Simulation summary

Task: estimate the PBEsol result for HgZn7S7Se (space group P3m1) (remark: doubtful: the gap is so narrow that the bands may be inverted).
Answer: conduction-band effective mass 0.11 m_e

Q: What does AM05 give for lead aluminum tantalum oxide (Pb2AlTaO6) (space group No. 148)?
A: The conduction-band effective mass is 0.26 m_e.

Q: What does HSE06 give for GaPS2Se2 (space group C2)?
A: The conduction-band effective mass is 0.76 m_e.

Q: What does r2SCAN give for MoInO4 (space group Cmmm) (remark: doubtful)?
A: The conduction-band effective mass is 1.40 m_e.

Task: estimate the HISS result for radium cadmium arsenide (RaCd2As2) (space group No. 164).
Answer: conduction-band effective mass 0.07 m_e

Q: What does HSE06+D3(BJ) give for I2BrF (space group No. 12)?
A: The conduction-band effective mass is 0.77 m_e.

Task: estimate the GLLB-SC result for PdPbBr6 (space group R-3m) (remark: doubtful).
Answer: conduction-band effective mass 0.22 m_e

Task: estimate the r2SCAN result for ZnCd2Al2Te6 (space group P1).
Answer: conduction-band effective mass 0.17 m_e